DFT results

| Formula | Space group | System | Theory | Result |
|---|---|---|---|---|
| Er3Ru2GaGe2 | C2/m | - | r2SCAN | E_form -0.81 eV per atom |
| La6Zn2O6Te2Se3 | Imm2 | (100) surface | r2SCAN | γ_surf 0.96 J/m^2 |
| LuO(OH) | Amm2 | - | r2SCAN | modulus of rigidity (G) 61 GPa; E-modulus 157 GPa |
| Hf9ZrInGa3C6Sb | P3m1 | - | r2SCAN | average volume per atom 16.3 Å³ per atom |